First-principles data

At the DFT (r2SCAN) level, Sr substituting for La in LaAgIn5 in P4/mmm (1 in 4) shows an energy of substitution of 0.8 eV.
At the hybrid DFT (HSE06) level, potassium incorporated on the barium sublattice (12-fold site) in Ba2Ta2O7 in No. 63 (1 in 8) (remark: doubtful: it includes the strain energy of another functional's geometry) shows an energy of substitution of 5.5 eV.
At the DFT-PBEsol level, tin incorporated on the gallium sublattice (site 1 of 3) in GaAlAs2 in No. 156 (1 in 12) shows an energy of substitution of 1.2 eV.
According to DFT-PBEsol, Cr substituting for Mo (site 1 of 3) in Ta2Mo3C2N3 in P3m1 (1 in 12) has an energy of substitution of 0.4 eV.